Calculated properties

TM run on AuLiP2(0 1 0) surface in C2/m, 14.5 Å thick finished: electron work function = 4.91 eV
BEEF-vdW run on PtV(1 1 0) surface in P4/mmm, 17.0 Å thick finished: electron work function = 4.90 eV
hybrid DFT (HSE06) run on Au4Ag3Sn2 in C2/m, (100) surface, 13.1 Å film finished: electron work function = 4.31 eV
DFT (r2SCAN) run on MoSi2-type PdTi2(1 0 1) surface in I4/mmm, 5.9 Å thick finished: electron work function = 3.49 eV
DFT-PBEsol run on AlAuMgCa(0 0 1) surface in C2/m, 22.7 Å thick finished: electron work function = 3.35 eV
DFT-PBEsol run on ReMoTiS6, neutral Mo-on-S antisite defect (next to 1 Re and 2 Ti) in a sheet, simulation box of 27 atoms (remark: doubtful) finished: electron work function = 4.86 eV
PBEsol+D3(BJ) run on Bi3SeS3 in P21/m, (010) surface, 9.6 Å film finished: electron work function = 4.16 eV
hybrid DFT (HSE06) run on AgPd2Ca3(1 1 0) surface in P4/mmm, 7.5 Å thick finished: electron work function = 3.07 eV